We ran r²SCAN + T-matrix and Boltzmann transport on F on C's site in 4H-SiC (space group P63mc) (4H polytype, hexagonal (h) C site, charge -1, F relaxed off the site, no free-carrier scattering, 1e20 defects/cm³) (remark: this method missed its lab check on dopants that give free carriers) and found that its mean phonon-defect scattering rate from the mass change alone (2 THz) is 0.0044 ns⁻¹, its mean phonon-defect scattering rate from the mass change alone (3 THz) is 0.023 ns⁻¹, its mean phonon-defect scattering rate from the mass change alone (4 THz) is 0.075 ns⁻¹, its mean phonon-defect scattering rate from the mass change alone (6 THz) is 0.44 ns⁻¹, its mean phonon-defect scattering rate from the mass change alone (8 THz) is 2.4 ns⁻¹ and its mean phonon-defect scattering rate from the mass change alone (12 THz) is 2.5 ns⁻¹.